Calculations on HfNi3 (Pm-3m) (in the unit cell of HfIr3) with optB88-vdW (remark: without LO-TO splitting) yield a highest zone-center phonon of 122 cm-1.
With Stillinger-Weber (force field), we obtain for Zn2HgSe2Te (Cm) ([100]–[010] shear strain: +0.75%) (remark: without LO-TO splitting) a highest zone-center phonon of 320 cm-1.
With PBEsol, we obtain for Mg2YAu2 (I4/mmm) (remark: without LO-TO splitting) a highest zone-center phonon of 334 cm-1.
Calculations on C2F6S (P2_1/m) (external pressure of 1 GPa) with rVV10 (remark: without LO-TO splitting) yield a highest zone-center phonon of 1745 cm-1.
With PET-OMAD-S+D3(BJ) (machine-learned potential), we obtain for Tl2GaAl2N5 (I-4m2) (remark: without LO-TO splitting) a highest zone-center phonon of 687 cm-1.
Calculations on ScTiP2 (R-3m) with MACE-MPA-0 (machine-learned potential) (remark: without LO-TO splitting) yield a highest zone-center phonon of 362 cm-1.
Calculations on TaNbAsN (Pmm2) with PET-OMAD-S (machine-learned potential) (remark: without LO-TO splitting) yield a highest zone-center phonon of 516 cm-1.
Calculations on AgZn2GaSe4 (I-42m) with PBEsol (remark: without LO-TO splitting) yield a highest zone-center phonon of 247 cm-1.
Calculations on Rb3K3TeS2Se3 (R3) (-1.5% axial strain in the [1-100] direction) with PBEsol (remark: without LO-TO splitting) yield a highest zone-center phonon of 358 cm-1.
Calculations on Zr3N4 (R-3m) (under biaxial strain of +0.8% in the (0001) plane) with PBEsol (remark: without LO-TO splitting) yield a highest zone-center phonon of 672 cm-1.
Calculations on Au2SiSe3 (Cc) with PET-OMat-S (machine-learned potential) (remark: without LO-TO splitting) yield a highest zone-center phonon of 431 cm-1.
Calculations on α-SeO2 with SevenNet-0+D3(BJ) (machine-learned potential) (remark: without LO-TO splitting) yield a highest zone-center phonon of 869 cm-1.
Calculations on Pb2Cd2S3Te (Pm) (+4.5% axial strain in the [010] direction) with r2SCAN (remark: without LO-TO splitting) yield a highest zone-center phonon of 286 cm-1.
With PET-OMat-S (machine-learned potential), we obtain for Hf2TlN (P6_3/mmc) (remark: without LO-TO splitting) a highest zone-center phonon of 509 cm-1.
Calculations on HPbSeCl (C2/m) with rVV10 (remark: without LO-TO splitting) yield a highest zone-center phonon of 2261 cm-1.
With PET-MAD-S 1.6 (machine-learned potential), we obtain for Sr2PtPd3 (R-3m) (-0.8% biaxial strain in the (10-10) plane) (remark: without LO-TO splitting) a highest zone-center phonon of 213 cm-1.
With PBEsol, we obtain for Mn3Ag3O4 (R-3m) (remark: not the ground state; without LO-TO splitting) a highest zone-center phonon of 577 cm-1.
With PBEsol, we obtain for Sc2InAl2N5 (C2/m) (+1% biaxial strain in the (001) plane) (remark: without LO-TO splitting) a highest zone-center phonon of 700 cm-1.
Calculations on half-Heusler TiFeTe with PBEsol (remark: without LO-TO splitting) yield a highest zone-center phonon of 273 cm-1.
With LDA, we obtain for Zn2SnTe4 (I-4) (remark: without LO-TO splitting) a highest zone-center phonon of 200 cm-1.
With PBEsol, we obtain for PbAgBi (P6_3mc) (remark: without LO-TO splitting) a highest zone-center phonon of 112 cm-1.
With GFN1-xTB (tight binding), we obtain for Al3PAs2 (Imm2) (remark: without LO-TO splitting) a highest zone-center phonon of 404 cm-1.
With r2SCAN, we obtain for NaCaLaF6 (P3) (under biaxial strain of -3% in the (0001) plane) (remark: without LO-TO splitting) a highest zone-center phonon of 423 cm-1.
Calculations on CuZnGe (F-43m) with PBEsol (remark: without LO-TO splitting) yield a highest zone-center phonon of 210 cm-1.
Calculations on MoSi2-type Au2Al (I4/mmm) (-1% biaxial strain in the (001) plane) with r2SCAN (remark: without LO-TO splitting) yield a highest zone-center phonon of 202 cm-1.
Calculations on FeB-type HfSi (Pnma) with r2SCAN (remark: without LO-TO splitting) yield a highest zone-center phonon of 408 cm-1.
Calculations on SiTe2 (Ibam) (+1.5% (001) biaxial strain, out-of-plane dimension fixed) with r²SCAN+D3(BJ) (remark: without LO-TO splitting) yield a highest zone-center phonon of 414 cm-1.
With PBEsol, we obtain for CaPtSn (P4/nmm) (remark: without LO-TO splitting) a highest zone-center phonon of 197 cm-1.
With PBEsol, we obtain for stannite Cu2ZnGeS4 (under biaxial strain of -1.5% in the (001) plane) (remark: without LO-TO splitting) a highest zone-center phonon of 376 cm-1.
Calculations on MgZrCo (Cmcm) (external pressure of 3 GPa) with EAM (force field) (remark: doubtful: it relaxed to a cell whose proportions differ from the given one's by over 8%; without LO-TO splitting) yield a highest zone-center phonon of 360 cm-1.
Calculations on Li5HF4 (R-3m) with PBEsol (remark: without LO-TO splitting) yield a highest zone-center phonon of 1086 cm-1.
Calculations on In3BN3P (P3m1) (under biaxial strain of +2% in the (11-20) plane) with N12 (remark: doubtful: the smearing may have much effect on the result; without LO-TO splitting) yield a highest zone-center phonon of 895 cm-1.